DFT-LDA run on 5-layer stack of WS2 in AbA CaC AbA BaB AbA stacking, sites lettered from the bottom, anions in capitals (remark: not checked against measurements) finished: valence band edge referenced to the upper vacuum level = -5.305 eV, vacuum-aligned CBM (top-side vacuum reference) = -4.357 eV
rev-vdW-DF2 run on AbC AbC stacking configuration of the parallel SnSe2-on-HfSe2 bilayer, sites lettered from the bottom, anions in capitals, strained to a common lattice (remark: not checked against measurements) finished: valence band edge referenced to the upper vacuum level = -5.870 eV, vacuum-aligned CBM (top-side vacuum reference) = -5.430 eV
rev-vdW-DF2 with spin-orbit coupling run on 5L-MoS2 in the AbA/BcB/AbA/BaB/AbA stacking configuration, sites lettered from the bottom, anions in capitals (remark: not checked against measurements) finished: valence-band maximum (VBM) at Γ vs. vacuum above the slab = -5.509 eV, projected weight of the highest-energy valence band state on layer 1 from the bottom = 10 %, projected weight of the highest-energy valence band state on layer 2 from the bottom = 42 %, projected weight of the highest-energy valence band state on layer 3 from the bottom = 34 %, projected weight of the highest-energy valence band state on layer 4 from the bottom = 13 %, projected weight of the highest-energy valence band state on layer 5 from the bottom = 2 %
r2SCAN+rVV10 run on parallel bilayer of SnS2 on H-MoTe2 in AbA BcA stacking, sites lettered from the bottom, anions in capitals, strained to a common lattice (remark: not checked against measurements) finished: VBM at K relative to the vacuum level above = -5.336 eV, projected weight of the highest-energy valence band state on layer 1 from the bottom = 100 %, projected weight of the highest-energy valence band state on layer 2 from the bottom = 0.00 %, CBM energy at the M point referenced to the top-surface vacuum level = -5.020 eV, projected weight of the lowest-energy conduction band state on layer 1 from the bottom = 8 %, projected weight of the lowest-energy conduction band state on layer 2 from the bottom = 92 %
rev-vdW-DF2 run on a parallel bilayer of WSi2N4 on MoSi2N4 in AbBcBbA CaAbAaC stacking, sites lettered from the bottom, anions in capitals, strained to a common lattice (remark: not checked against measurements) finished: valence band edge referenced to the upper vacuum level = -5.364 eV, vacuum-aligned CBM (top-side vacuum reference) = -3.979 eV
optB86b-vdW run on stack of MoSe2, WSe2 and WSe2 (bottom to top) in AbA BcB CbC stacking, sites lettered from the bottom, anions in capitals, strained to a common lattice (remark: not checked against measurements) finished: valence band edge referenced to the upper vacuum level = -5.121 eV, vacuum-aligned CBM (top-side vacuum reference) = -4.045 eV
optB86b-vdW run on 3-layer stack of BN in Ab Bc Cb stacking, sites lettered from the bottom, anions in capitals (remark: not checked against measurements) finished: valence band edge referenced to the upper vacuum level = -5.864 eV, vacuum-aligned CBM (top-side vacuum reference) = -1.655 eV
r2SCAN+rVV10 run on WSSe/WSe2 bilayer (AbA CaC stacking, top layer ordered S-W-Se from the interface outward), sites lettered from the bottom, anions in capitals, strained to a common lattice (remark: not checked against measurements) finished: VBM at K relative to the vacuum level above = -4.603 eV, projected weight of the highest-energy valence band state on layer 1 from the bottom = 100 %, projected weight of the highest-energy valence band state on layer 2 from the bottom = 0.00 %, K-valley conduction band edge Ec relative to the vacuum level on the upper side = -3.644 eV, projected weight of the lowest-energy conduction band state on layer 1 from the bottom = 0.00 %, projected weight of the lowest-energy conduction band state on layer 2 from the bottom = 100 %
DFT-LDA run on few-layer WSe2 (5 layers, AbA CaC AcA CaC AbA stacking order), sites lettered from the bottom, anions in capitals (remark: not checked against measurements) finished: valence band edge referenced to the upper vacuum level = -5.128 eV, vacuum-aligned CBM (top-side vacuum reference) = -4.177 eV
optB86b-vdW run on bilayer of α-In2Se3 (fourfold side down) in AbBcA CbBaC stacking, sites lettered from the bottom, anions in capitals (remark: not checked against measurements; rough, as the gap is nearly or fully closed; a layer's own planes slip at some shifts, so it may keep its form only by symmetry) finished: valence band edge referenced to the upper vacuum level = -6.442 eV, vacuum-aligned CBM (top-side vacuum reference) = -6.474 eV
rev-vdW-DF2 run on few-layer MoSe2 (5 layers, stacked AbA CaC AbA CaC AbA), sites lettered from the bottom, anions in capitals (remark: not checked against measurements) finished: valence band edge referenced to the upper vacuum level = -5.249 eV, vacuum-aligned CBM (top-side vacuum reference) = -4.339 eV
HSE06 on r2SCAN+rVV10 geometries run on single-layer PtS2 stacked on single-layer GaS in the parallel AbbA CaB arrangement, sites lettered from the bottom, anions in capitals, strained to a common lattice (remark: not checked against measurements) finished: valence band edge vs. the vacuum level above the top surface (at 0.23 of the way along Γ→K) = -6.580 eV, projected weight of the highest-energy valence band state on layer 1 from the bottom = 59 %, projected weight of the highest-energy valence band state on layer 2 from the bottom = 41 %, CB minimum w.r.t. the vacuum above the top surface (k at 0.46 of Γ→M) = -4.379 eV, projected weight of the lowest-energy conduction band state on layer 1 from the bottom = 2 %, projected weight of the lowest-energy conduction band state on layer 2 from the bottom = 98 %